Simulation summary

Formula & Space group & Case & Method & Remark & Result \\
\hline
ordered Sn$_{0.5}$Si$_{0.5}$O$_{2}$ & P2$_{1}$ & -0.75% [001] uniaxial strain & PBE & doubtful & directionally averaged hole effective mass (harmonic mean) 4.565 m0 \\
bismuth(III) sulfide & - & two-dimensional (2D) nanosheet & LDA & - & directionally averaged hole effective mass (harmonic mean) 0.549 m0 \\
Al4PBi2Sb & Pmm2 & - & PBEsol & doubtful: the gap is so narrow that the bands may be inverted & directionally averaged hole effective mass (harmonic mean) 0.082 m0 \\
TiSnS$_{4}$ & P3m1 & -1.5% [11$\bar{2}$0] uniaxial strain & vdW-DF-C09 & doubtful: the gap is so narrow that the bands may be inverted & directionally averaged hole effective mass (harmonic mean) 0.210 m0 \\
BaSr$_{2}$Ti$_{3}$O$_{9}$ & P4/mmm & - & r2SCAN & doubtful & directionally averaged hole effective mass (harmonic mean) 1.211 m0 \\
moschelite (HgI) & I4/mmm & - & r2SCAN+D3(BJ) & - & directionally averaged hole effective mass (harmonic mean) 0.587 m0 \\
Ga$_{2}$AlAs$_{3}$ & P3m1 & - & r2SCAN & - & directionally averaged hole effective mass (harmonic mean) 0.193 m0 \\
t-hafnia & - & under biaxial strain of +3% in the (001) plane & r2SCAN & doubtful & directionally averaged hole effective mass (harmonic mean) 1.431 m0 \\
ScGaAlN3 & P3m1 & - & LDA & - & directionally averaged hole effective mass (harmonic mean) 0.680 m0 \\
GaAlBN$_{3}$ & P3m1 & - & LAK & - & directionally averaged hole effective mass (harmonic mean) 0.596 m0 \\
GeSi$_{2}$N$_{4}$ & Pm & +0.5% [100] uniaxial strain & PBE & - & directionally averaged hole effective mass (harmonic mean) 1.219 m0; strain energy 0.220 meV/atom; σ$_{uniaxial}$ (tensile > 0) 1.351 GPa \\
Mg2TiO4 & P4122 & -4.5% biaxial strain in the (001) plane & PBE & doubtful & directionally averaged hole effective mass (harmonic mean) 1.792 m0 \\
platinum ditelluride & - & two-dimensional (2D) nanosheet, +2.25% uniaxial strain along the shortest lattice vector, other dimensions fixed & PBE+SOC & - & directionally averaged hole effective mass (harmonic mean) 0.388 m0 \\
Li$_{8}$CeO$_{6}$ & R$\bar{3}$ & - & PBE & - & directionally averaged hole effective mass (harmonic mean) 2.221 m0 \\
RbAgBr$_{2}$ & P$\bar{3}$m1 & - & PBEsol & - & directionally averaged hole effective mass (harmonic mean) 1.058 m0 \\
ordered AlSe$_{0.75}$S$_{0.25}$ & P3m1 & - & PBE & - & directionally averaged hole effective mass (harmonic mean) 0.465 m0 \\